First-principles data

With vdW-DF3-opt2, we obtain for CsIn₄I₅ in #87 a calculated band gap of 1.79 eV.
With HISS, we obtain for TaRhAgCu in #216 a calculated band gap of 0.00 eV.
With DFT-HSE06, we obtain for InTaO₄ in #12 a calculated band gap of 5.20 eV.
With DFT-HSE06, we obtain for Cu2InScSe3S in P1 (on the lattice of Cu2InAlSe3S) a calculated band gap of 2.15 eV.
Calculations on Pb3CdSnS5 in R3m (+1% uniaxial strain along [0001], other dimensions held) with DFT-HSE06 yield a calculated band gap of 0.77 eV.
With HSE12s+SOC, we obtain for Ga₃AlN₃Sb in #8 (using the In₃AlN₃Sb cell parameters) a calculated band gap of 0.31 eV.
Calculations on CsCuS in #63 with DD-PBE0 yield a calculated band gap of 3.67 eV.
With mBEEF, we obtain for famatinite (Cu₃SbS₄) ([100] axis strained by +2%, remaining dimensions unchanged) a calculated band gap of 0.00 eV. Experimentally, unstrained Cu3SbS4 (famatinite, I-42m) has a band gap of 0.74 eV (298 K).